Simulation summary

With LDA, we obtain for Pb2Ge3 (space group R-3m) (on the lattice of Sn2Ge3) a density of states within about 0.2 eV of the Fermi energy of 0.210 states/eV per atom. Calculations on IrNiCo2Zr2 (space group C2/m) with HISS yield a density of states within about 0.2 eV of the Fermi energy of 0.698 states/eV per atom. Calculations on D022 vanadium trialuminide (+4.5% [100]/[001] shear strain) with TM yield a density of states within about 0.2 eV of the Fermi energy of 0.236 states/eV per atom, an average electron speed at the Fermi level of 1.993 10⁵ m/s, an energy difference ΔE with respect to the unstrained lattice of 10.46 meV atom⁻¹ and a tangential stress of 5.101 GPa. With HSE12s, we obtain for WRuIr2 (space group I-4m2) a density of states within about 0.2 eV of the Fermi energy of 0.506 states/eV per atom and an average electron speed at the Fermi level of 5.539 10⁵ m/s. With SCAN, we obtain for TaHf3C4 (space group P4/mmm) a density of states within about 0.2 eV of the Fermi energy of 0.178 states/eV per atom. Calculations on ordered Hf0.5Ti0.5Ru (space group Fm-3m) (biaxially strained by +2.4% in the (001) plane, cell otherwise fixed) with GGA-PBEsol yield a density of states within about 0.2 eV of the Fermi energy of 0.227 states/eV per atom, an energy difference ΔE with respect to the unstrained lattice of 28.07 meV atom⁻¹ and an average in-plane stress (tensile positive) of 11.59 GPa. Calculations on ordered Hf0.5Zr0.5VGe (space group I4mm) with mBEEF yield a density of states within about 0.2 eV of the Fermi energy of 0.502 states/eV per atom. Calculations on Al6NbTi (space group P4/mmm) with WC+SOC yield a density of states within about 0.2 eV of the Fermi energy of 0.294 states/eV per atom. Calculations on WMo2Ni (space group I4/mmm) with OFR2 yield a density of states within about 0.2 eV of the Fermi energy of 0.886 states/eV per atom and an average electron speed at the Fermi level of 3.977 10⁵ m/s. Calculations on CuBa4 (space group Pm-3m) (cell parameters taken from Ba4Pt) with GGA-PBEsol yield a density of states within about 0.2 eV of the Fermi energy of 1.208 states/eV per atom, a direction-averaged Drude plasma frequency of 2.038 eV and a direction-averaged ρλ of 36.23 10⁻¹⁶ Ω m². Calculations on AgY3Mg2 (space group P4/mmm) with WC yield a density of states within about 0.2 eV of the Fermi energy of 1.068 states/eV per atom. With AM05, we obtain for AlZnSc2 (space group Pmma) a density of states within about 0.2 eV of the Fermi energy of 0.698 states/eV per atom. With GGA-PBEsol, we obtain for Sn2Cu5Ag (space group Amm2) (remark: doubtful) a density of states within about 0.2 eV of the Fermi energy of 0.284 states/eV per atom. Calculations on VTiHfSi6 (space group Cm) with LDA yield a density of states within about 0.2 eV of the Fermi energy of 0.496 states/eV per atom. With r²SCAN, we obtain for Ag5Pd (space group Cmmm) (+2.4% (100) biaxial strain) a density of states within about 0.2 eV of the Fermi energy of 0.257 states/eV per atom, an energy difference ΔE with respect to the unstrained lattice of 5.360 meV atom⁻¹ and an average in-plane stress (tensile positive) of 1.957 GPa. With GGA-PBEsol, we obtain for NiB4 (space group R-3m) (+2% (0001) biaxial strain) a density of states within about 0.2 eV of the Fermi energy of 0.184 states/eV per atom, an energy difference ΔE with respect to the unstrained lattice of 7.393 meV atom⁻¹ and an average in-plane stress (tensile positive) of 7.998 GPa. Calculations on GaIr2YCa (space group Imm2) (+4.5% [001]/[100] shear strain) with SCAN yield a density of states within about 0.2 eV of the Fermi energy of 0.526 states/eV per atom. Calculations on WZr3 (space group Immm) (cell parameters taken from Ta3W) with r²SCAN yield a density of states within about 0.2 eV of the Fermi energy of 1.144 states/eV per atom, an average electron speed at the Fermi level of 4.287 10⁵ m/s, a direction-averaged Drude plasma frequency of 6.795 eV and a direction-averaged ρλ of 5.827 10⁻¹⁶ Ω m². Calculations on Ca2PdZn3 (space group R-3m) with r²SCAN-L yield a density of states within about 0.2 eV of the Fermi energy of 0.579 states/eV per atom. Calculations on W5Ta3 (space group P4/mmm) with GGA-PBEsol yield a density of states within about 0.2 eV of the Fermi energy of 0.441 states/eV per atom. With LAK, we obtain for Ag3Mg (space group P63/mmc) (cell parameters taken from PdAg3) a density of states within about 0.2 eV of the Fermi energy of 0.241 states/eV per atom. Calculations on Pt2NbZn (space group P4/mmm) with LAK yield a density of states within about 0.2 eV of the Fermi energy of 0.380 states/eV per atom. With vdW-DF2, we obtain for AuIrTi4 (space group P4/mmm) a density of states within about 0.2 eV of the Fermi energy of 0.559 states/eV per atom. With r²SCAN, we obtain for CuSr2O2F2 (space group I4/mmm) a density of states within about 0.2 eV of the Fermi energy of 0.100 states/eV per atom.